Relaxed structures from a DFT study of S on C's site at the Si core of the Lomer edge dislocation in SiC (F-43m)

They can include metastable forms and reference structures, such as a clean host or a free molecule. Learned potentials proposed many of the starting structures, and made any amorphous part.

The defect in the dipole's cell (C279SSi280), relaxed in r2SCAN:
560
Lattice="15.3561 -15.482 -1.5404 15.3562 15.482 1.5401 0 0 12.3218" pbc="T T T"
Si 15.302 -13.823 0
C 13.911 -12.652 0
C 16.959 -12.726 0
Si 15.746 -9.395 0.001
Si 18.823 -9.437 0.004
Si 12.736 -9.317 0.001
Si 9.728 -9.206 0.001
C 14.276 -8.263 0.001
C 17.312 -8.304 0.001
C 20.426 -8.343 0.004
C 8.187 -8.192 0
C 11.269 -8.205 0.001
Si 6.65 -5.16 0.001
Si 9.728 -5.159 0.001
Si 12.741 -5.072 0.001
Si 15.742 -4.994 0.002
Si 18.826 -4.949 0.001
Si 21.967 -4.879 0.001
Si 25.117 -4.878 0.001
C 8.188 -4.171 0
C 5.177 -4.057 0.001
C 11.201 -4.058 0.001
C 14.176 -3.915 0.002
C 17.224 -3.865 0.001
C 20.344 -3.792 0.001
C 26.743 -3.791 0
C 23.542 -3.692 0
Si 7.033 -1.037 -0.002
Si 9.351 -1.038 -0.001
Si 4.124 -0.712 0.014
Si 12.262 -0.716 0.016
Si 1.098 -0.593 0.003
Si 15.281 -0.595 0.003
Si 18.368 -0.521 0.001
Si 28.719 -0.518 0
Si 21.553 -0.366 0
Si 25.531 -0.365 0
C 15.06 -14.908 1.541
Si 14.07 -11.563 1.541
Si 17.118 -11.63 1.541
C 18.756 -10.559 1.541
C 15.661 -10.489 1.541
C 12.675 -10.373 1.54
Si 8.188 -7.181 1.541
Si 11.273 -7.185 1.541
Si 14.289 -7.195 1.541
Si 17.327 -7.191 1.542
Si 20.432 -7.192 1.545
Si 23.541 -7.195 1.544
C 6.641 -6.172 1.541
C 9.734 -6.173 1.541
C 12.779 -6.118 1.541
C 15.792 -6.085 1.542
C 18.868 -6.074 1.542
C 21.988 -6.033 1.542
Si 8.19 -3.171 1.541
Si 5.249 -3.018 1.542
Si 11.133 -3.019 1.542
Si 14.062 -2.837 1.546
Si 17.108 -2.764 1.542
Si 20.26 -2.667 1.541
Si 26.824 -2.666 1.54
Si 23.54 -2.535 1.541
C 6.771 -2.042 1.538
C 9.609 -2.044 1.539
C 3.913 -1.774 1.55
C 15.481 -1.679 1.543
C 18.569 -1.615 1.541
C 28.521 -1.613 1.541
C 21.776 -1.481 1.541
C 25.312 -1.479 1.54
Si 6.2 1.435 1.549
Si 10.185 1.427 1.548
Si 3.026 1.59 1.543
Si 13.354 1.585 1.542
Si 16.428 1.654 1.541
Si 19.441 1.756 1.541
Si 27.643 1.758 1.54
Si 22.254 2.085 1.54
Si 24.83 2.086 1.54
C 4.763 2.657 1.542
C 11.612 2.658 1.54
C 14.772 2.757 1.54
C 17.819 2.83 1.54
C 20.701 3.049 1.541
C 26.384 3.05 1.54
C 23.542 3.324 1.54
Si 12.906 6.043 1.544
Si 15.984 6.085 1.541
Si 18.994 6.163 1.541
Si 22.002 6.276 1.541
C 8.186 7.118 1.544
C 11.301 7.138 1.544
C 14.417 7.18 1.541
C 17.454 7.219 1.541
C 20.461 7.278 1.541
Si 18.993 10.409 1.541
Si 12.904 10.533 1.541
Si 15.991 10.489 1.541
C 14.509 11.619 1.541
C 17.559 11.57 1.542
C 12.469 -1.778 1.552
C 8.181 2.427 1.557
Si 6.61 5.971 1.561
Si 9.76 5.968 1.56
Si 15.308 -13.822 3.08
C 13.913 -12.652 3.081
C 16.965 -12.726 3.081
Si 15.747 -9.396 3.081
Si 18.827 -9.439 3.081
Si 12.737 -9.318 3.081
Si 9.728 -9.206 3.081
C 14.276 -8.264 3.081
C 17.314 -8.305 3.081
C 20.429 -8.347 3.081
C 8.187 -8.193 3.081
C 11.269 -8.205 3.081
Si 6.651 -5.159 3.081
Si 9.727 -5.159 3.081
Si 12.74 -5.072 3.082
Si 15.741 -4.993 3.083
Si 18.824 -4.948 3.081
Si 21.965 -4.878 3.081
Si 25.118 -4.877 3.081
C 8.188 -4.171 3.081
C 5.178 -4.056 3.081
C 11.199 -4.058 3.082
C 14.174 -3.915 3.084
C 17.222 -3.864 3.082
C 20.342 -3.791 3.081
C 26.744 -3.789 3.081
C 23.542 -3.691 3.081
Si 7.041 -1.033 3.08
Si 9.341 -1.034 3.08
Si 4.167 -0.681 3.084
Si 12.216 -0.683 3.085
Si 1.115 -0.587 3.081
Si 15.263 -0.589 3.081
Si 18.362 -0.519 3.081
Si 28.725 -0.517 3.081
Si 21.551 -0.366 3.081
Si 25.533 -0.365 3.081
C 5.889 0.377 3.082
C 10.493 0.374 3.083
C 2.79 0.511 3.082
C 13.59 0.509 3.081
C 16.674 0.572 3.081
C 19.765 0.672 3.081
C 27.323 0.674 3.081
C 22.725 1.069 3.081
C 24.361 1.07 3.081
Si 8.185 3.598 3.104
Si 4.899 3.769 3.087
Si 11.475 3.769 3.085
Si 14.612 3.851 3.081
Si 17.659 3.917 3.081
Si 20.608 4.1 3.081
Si 26.476 4.101 3.081
Si 23.542 4.288 3.081
C 6.589 4.79 3.085
C 9.782 4.787 3.084
C 12.974 4.924 3.08
C 16.068 4.994 3.081
C 19.054 5.109 3.081
C 22.013 5.271 3.081
C 25.072 5.271 3.081
Si 11.295 8.289 3.084
Si 14.404 8.29 3.082
Si 17.443 8.286 3.081
Si 20.459 8.297 3.081
C 12.863 9.409 3.081
C 15.941 9.399 3.082
C 18.953 9.365 3.081
C 9.742 9.45 3.082
Si 17.675 12.648 3.085
Si 14.624 12.719 3.082
C 16.256 13.805 3.083
C 15.06 -14.908 4.621
Si 14.07 -11.563 4.621
Si 17.118 -11.63 4.62
C 18.756 -10.559 4.621
C 15.661 -10.489 4.621
C 12.675 -10.373 4.621
Si 8.188 -7.182 4.621
Si 11.273 -7.185 4.621
Si 14.289 -7.195 4.621
Si 17.327 -7.192 4.62
Si 20.432 -7.192 4.617
Si 23.541 -7.195 4.617
C 6.641 -6.173 4.621
C 9.734 -6.173 4.621
C 12.778 -6.118 4.621
C 15.792 -6.087 4.621
C 18.868 -6.074 4.62
C 21.988 -6.033 4.62
Si 8.19 -3.168 4.621
Si 5.25 -3.015 4.621
Si 11.13 -3.016 4.621
Si 14.053 -2.829 4.621
Si 17.104 -2.762 4.621
Si 20.258 -2.666 4.621
Si 26.826 -2.666 4.621
Si 23.54 -2.535 4.621
C 6.771 -2.042 4.621
C 9.609 -2.044 4.621
C 3.925 -1.762 4.621
C 12.455 -1.764 4.621
C 15.474 -1.675 4.621
C 18.566 -1.614 4.621
C 28.524 -1.612 4.621
C 21.774 -1.48 4.621
C 25.313 -1.479 4.621
Si 6.226 1.438 4.621
Si 10.159 1.432 4.621
Si 3.041 1.595 4.621
Si 13.337 1.591 4.621
Si 16.423 1.657 4.621
Si 19.439 1.756 4.621
Si 27.645 1.759 4.621
Si 22.253 2.085 4.621
Si 24.831 2.086 4.621
C 8.183 2.412 4.621
C 4.773 2.655 4.621
C 11.603 2.657 4.62
C 14.765 2.757 4.621
C 17.816 2.83 4.621
C 20.7 3.049 4.621
C 26.385 3.05 4.621
C 23.542 3.323 4.621
Si 6.615 5.955 4.621
Si 9.756 5.952 4.621
Si 12.902 6.041 4.621
Si 15.983 6.085 4.621
Si 18.993 6.163 4.621
Si 22.002 6.275 4.621
C 8.186 7.115 4.621
C 11.299 7.135 4.621
C 14.416 7.178 4.621
C 17.454 7.219 4.621
C 20.461 7.277 4.621
Si 18.995 10.41 4.621
Si 12.906 10.535 4.621
Si 15.993 10.49 4.622
C 14.511 11.62 4.622
C 17.561 11.57 4.624
Si 8.185 3.598 6.137
Si 15.302 -13.823 6.161
C 13.91 -12.652 6.161
C 16.959 -12.726 6.161
Si 15.746 -9.395 6.16
Si 18.823 -9.438 6.157
Si 12.736 -9.317 6.161
Si 9.728 -9.206 6.161
C 14.275 -8.264 6.161
C 17.312 -8.305 6.161
C 20.426 -8.344 6.157
C 8.187 -8.192 6.161
C 11.269 -8.205 6.161
Si 6.65 -5.159 6.161
Si 9.727 -5.159 6.161
Si 12.74 -5.072 6.16
Si 15.741 -4.994 6.16
Si 18.825 -4.949 6.16
Si 21.966 -4.879 6.16
Si 25.117 -4.878 6.16
C 8.188 -4.171 6.161
C 5.178 -4.057 6.161
C 11.199 -4.058 6.16
C 14.175 -3.915 6.158
C 17.222 -3.865 6.16
C 20.343 -3.792 6.161
C 26.744 -3.79 6.161
C 23.542 -3.692 6.161
Si 7.04 -1.033 6.161
Si 9.341 -1.034 6.162
Si 4.167 -0.681 6.158
Si 12.215 -0.683 6.158
Si 1.115 -0.587 6.161
Si 15.263 -0.589 6.161
Si 18.362 -0.519 6.161
Si 28.725 -0.517 6.161
Si 21.552 -0.366 6.161
Si 25.532 -0.365 6.161
C 5.889 0.376 6.16
C 10.492 0.374 6.159
C 2.79 0.511 6.161
C 13.59 0.509 6.16
C 16.674 0.573 6.161
C 19.765 0.672 6.161
C 27.323 0.674 6.161
C 22.725 1.07 6.161
C 24.361 1.07 6.161
Si 4.899 3.769 6.156
Si 11.474 3.769 6.155
Si 14.612 3.851 6.161
Si 17.659 3.917 6.161
Si 20.608 4.1 6.161
Si 26.476 4.101 6.161
Si 23.542 4.288 6.161
C 6.589 4.79 6.157
C 9.783 4.787 6.156
C 12.973 4.924 6.161
C 16.068 4.994 6.161
C 19.054 5.109 6.161
C 22.013 5.271 6.161
C 25.072 5.271 6.161
Si 11.295 8.289 6.157
Si 14.404 8.29 6.16
Si 17.443 8.286 6.161
Si 20.459 8.297 6.161
C 12.863 9.409 6.16
C 15.941 9.398 6.161
C 18.954 9.365 6.161
C 9.742 9.45 6.16
Si 14.628 12.721 6.161
Si 17.683 12.656 6.161
C 16.261 13.809 6.161
C 15.049 -14.91 7.701
Si 14.066 -11.563 7.701
Si 17.109 -11.63 7.698
C 18.751 -10.556 7.7
C 15.658 -10.487 7.701
C 12.673 -10.372 7.701
Si 8.188 -7.181 7.701
Si 11.273 -7.185 7.701
Si 14.289 -7.195 7.701
Si 17.327 -7.192 7.701
Si 20.434 -7.194 7.7
Si 23.541 -7.195 7.698
C 6.641 -6.172 7.701
C 9.734 -6.173 7.701
C 12.779 -6.118 7.701
C 15.792 -6.086 7.701
C 18.869 -6.076 7.701
C 21.989 -6.034 7.701
Si 8.19 -3.171 7.701
Si 5.249 -3.018 7.7
Si 11.132 -3.019 7.7
Si 14.062 -2.837 7.696
Si 17.108 -2.765 7.7
Si 20.26 -2.667 7.701
Si 26.824 -2.667 7.701
Si 23.54 -2.535 7.701
C 6.771 -2.042 7.703
C 9.609 -2.044 7.703
C 3.913 -1.774 7.691
C 12.469 -1.778 7.691
C 15.48 -1.68 7.699
C 18.569 -1.616 7.701
C 28.52 -1.614 7.7
C 21.776 -1.481 7.701
C 25.312 -1.48 7.701
Si 6.2 1.435 7.693
Si 10.184 1.427 7.694
Si 3.026 1.59 7.699
Si 13.353 1.585 7.699
Si 16.428 1.654 7.701
Si 19.441 1.756 7.701
Si 27.643 1.758 7.701
Si 22.253 2.085 7.702
Si 24.83 2.086 7.701
C 8.181 2.428 7.684
C 4.763 2.657 7.701
C 11.611 2.658 7.701
C 14.771 2.758 7.701
C 17.819 2.83 7.701
C 20.701 3.049 7.702
C 26.384 3.05 7.701
C 23.542 3.324 7.701
Si 6.61 5.971 7.681
Si 9.76 5.967 7.681
Si 12.906 6.042 7.697
Si 15.984 6.085 7.7
Si 18.994 6.163 7.701
Si 22.002 6.276 7.701
C 8.186 7.118 7.698
C 11.301 7.137 7.698
C 14.417 7.179 7.7
C 17.454 7.219 7.701
C 20.461 7.277 7.701
Si 18.995 10.41 7.701
Si 12.905 10.533 7.701
Si 15.993 10.489 7.7
C 14.511 11.62 7.701
C 17.56 11.57 7.698
Si 8.181 3.752 9.044
Si 15.286 -13.826 9.241
C 13.901 -12.651 9.242
C 16.933 -12.723 9.241
Si 15.745 -9.395 9.242
Si 18.826 -9.439 9.242
Si 12.736 -9.317 9.242
Si 9.728 -9.205 9.242
C 14.276 -8.263 9.242
C 17.314 -8.305 9.242
C 20.43 -8.35 9.241
C 8.187 -8.192 9.242
C 11.269 -8.205 9.242
Si 6.65 -5.16 9.242
Si 9.728 -5.159 9.241
Si 12.741 -5.073 9.241
Si 15.742 -4.994 9.241
Si 18.826 -4.95 9.241
Si 21.966 -4.879 9.241
Si 25.117 -4.879 9.241
C 8.188 -4.172 9.242
C 5.177 -4.057 9.241
C 11.201 -4.058 9.241
C 14.176 -3.915 9.24
C 17.224 -3.865 9.241
C 20.344 -3.793 9.241
C 26.743 -3.791 9.241
C 23.542 -3.693 9.241
Si 7.033 -1.037 9.243
Si 9.35 -1.038 9.243
Si 4.123 -0.713 9.227
Si 12.261 -0.715 9.227
Si 1.098 -0.594 9.239
Si 15.281 -0.595 9.239
Si 18.369 -0.521 9.241
Si 28.719 -0.519 9.241
Si 21.553 -0.366 9.242
Si 25.531 -0.365 9.241
C 5.828 0.338 9.216
C 10.559 0.332 9.211
C 2.766 0.502 9.238
C 13.617 0.499 9.236
C 16.686 0.57 9.241
C 19.77 0.672 9.241
C 27.318 0.673 9.241
C 22.725 1.07 9.242
C 24.36 1.07 9.242
Si 4.879 3.769 9.23
Si 11.493 3.769 9.231
Si 14.619 3.851 9.239
Si 17.662 3.918 9.242
Si 20.61 4.1 9.242
Si 26.475 4.102 9.241
Si 23.542 4.288 9.242
C 6.578 4.805 9.232
C 9.79 4.801 9.232
C 12.978 4.927 9.239
C 16.071 4.995 9.241
C 19.056 5.11 9.241
C 22.013 5.272 9.242
C 25.072 5.272 9.242
Si 11.293 8.287 9.24
Si 14.403 8.29 9.241
Si 17.443 8.286 9.241
Si 20.459 8.297 9.241
C 9.741 9.448 9.241
C 12.861 9.407 9.241
C 15.94 9.398 9.241
C 18.953 9.365 9.241
Si 17.675 12.648 9.236
Si 14.624 12.719 9.24
C 16.255 13.805 9.239
C 15.049 -14.91 10.782
Si 14.066 -11.563 10.782
Si 17.109 -11.63 10.785
C 18.751 -10.556 10.784
C 15.658 -10.487 10.782
C 12.673 -10.372 10.782
Si 8.188 -7.181 10.782
Si 11.273 -7.185 10.782
Si 14.289 -7.195 10.782
Si 17.327 -7.192 10.782
Si 20.434 -7.194 10.783
Si 23.541 -7.195 10.785
C 6.641 -6.173 10.782
C 9.735 -6.173 10.782
C 12.779 -6.118 10.782
C 15.792 -6.086 10.782
C 18.869 -6.076 10.782
C 21.989 -6.034 10.782
Si 8.19 -3.172 10.782
Si 5.245 -3.02 10.782
Si 11.136 -3.022 10.782
Si 14.064 -2.838 10.782
Si 17.111 -2.766 10.782
Si 20.261 -2.668 10.782
Si 26.823 -2.667 10.781
Si 23.54 -2.536 10.782
C 6.769 -2.044 10.782
C 9.611 -2.045 10.782
C 3.911 -1.773 10.782
C 12.47 -1.775 10.782
C 15.483 -1.68 10.782
C 18.571 -1.616 10.782
C 28.519 -1.614 10.781
C 21.776 -1.481 10.782
C 25.311 -1.48 10.782
Si 5.877 1.291 10.781
Si 10.542 1.266 10.783
Si 2.968 1.576 10.782
Si 13.411 1.568 10.781
Si 16.446 1.651 10.782
Si 19.446 1.755 10.782
Si 27.638 1.758 10.782
Si 22.255 2.085 10.782
Si 24.829 2.086 10.782
S 8.172 2.296 10.781
C 4.688 2.667 10.783
C 11.69 2.672 10.781
C 14.797 2.759 10.782
C 17.828 2.831 10.782
C 20.704 3.05 10.782
C 26.381 3.051 10.782
C 23.542 3.324 10.782
Si 6.617 5.966 10.782
Si 9.753 5.962 10.782
Si 12.902 6.041 10.781
Si 15.985 6.085 10.782
Si 18.994 6.163 10.782
Si 22.002 6.276 10.782
C 8.186 7.115 10.782
C 11.297 7.131 10.782
C 14.415 7.178 10.782
C 17.454 7.22 10.782
C 20.461 7.278 10.782
Si 18.993 10.409 10.781
Si 12.904 10.532 10.781
Si 15.991 10.489 10.781
C 14.509 11.619 10.781
C 17.559 11.57 10.78
C 5.829 0.339 12.347
C 2.766 0.502 12.326
C 13.617 0.499 12.326
C 16.686 0.57 12.323
C 19.77 0.672 12.322
C 27.318 0.673 12.322
C 22.725 1.07 12.322
C 24.36 1.07 12.322
Si 4.879 3.769 12.334
Si 11.493 3.769 12.332
Si 14.62 3.851 12.325
Si 17.662 3.918 12.322
Si 20.61 4.1 12.322
Si 26.475 4.102 12.322
Si 23.542 4.288 12.322
C 6.579 4.805 12.332
C 9.791 4.801 12.331
C 12.978 4.927 12.324
C 16.071 4.995 12.322
C 19.056 5.11 12.322
C 22.013 5.272 12.322
C 25.072 5.272 12.322
Si 11.293 8.287 12.323
Si 14.403 8.29 12.322
Si 17.442 8.286 12.322
Si 20.459 8.297 12.322
C 9.741 9.448 12.322
C 12.861 9.407 12.322
C 15.94 9.398 12.322
C 18.952 9.365 12.322
Si 17.672 12.647 12.322
Si 14.622 12.718 12.322
C 16.252 13.804 12.322
C 10.559 0.331 12.352
Si 8.182 3.752 12.52
